First-principles data

Cu<sub>2</sub>CdI<sub>3</sub>Br [Cm] by r2SCAN+rVV10 => shortest Cu–Br distance 2.49 angstrom, shortest Cu–I distance 2.59 angstrom, shortest Cd–Br distance 2.64 angstrom
NbMn [Pm-3m] by r2SCAN => shortest Nb–Mn distance 2.64 angstrom
C<sub>9</sub>H<sub>14</sub>Cl<sub>6</sub>N<sub>2</sub>O<sub>4</sub> [P2<sub>1</sub>] by r2SCAN+rVV10 => shortest H–N distance 1.04 angstrom, shortest C–H distance 1.09 angstrom, shortest C–O distance 1.24 angstrom, C–C nearest-neighbor distance 1.51 angstrom, shortest C–Cl distance 1.77 angstrom
AgCu4F7 [Imm2] by r2SCAN+U => shortest Cu–F distance 1.85 angstrom, shortest Ag–F distance 2.49 angstrom
YRh<sub>2</sub>Ga [R-3m] by r2SCAN => shortest Rh–Ga distance 2.50 angstrom, shortest Y–Rh distance 3.02 angstrom, shortest Y–Ga distance 3.19 angstrom
Ni2IrPdSi2 [P4mm] by r2SCAN => shortest Ni–Si distance 2.30 angstrom, shortest Pd–Si distance 2.36 angstrom, shortest Ir–Si distance 2.37 angstrom
Zr<sub>4</sub>AsN<sub>3</sub> [P6<sub>3</sub>/mmc] by r2SCAN => shortest Zr–N distance 2.28 angstrom, shortest Zr–As distance 2.72 angstrom
HfMo<sub>2</sub>Be<sub>9</sub> [R-3m] by r2SCAN => Be–Be nearest-neighbor distance 2.19 angstrom, shortest Mo–Be distance 2.55 angstrom, shortest Hf–Be distance 2.58 angstrom